DFT results

Crystal & Symmetry & System & Theory & Remark & Result \\
\hline
SrNiF4 & - & film with its surfaces parallel to the (010) planes, ~7 Å thick, indexed on the ordered crystal's axes, outermost F replaced by Cl & r2SCAN meta-GGA & - & electron affinity 4.9 eV \\
TaPtSSe3 & P3m1, no. 156 & neutral H at an interstitial site (H_i), 24-atom supercell, elemental reference states & rev-vdW-DF2 & doubtful: it includes the strain energy of another functional's geometry & formation energy 0.5 eV \\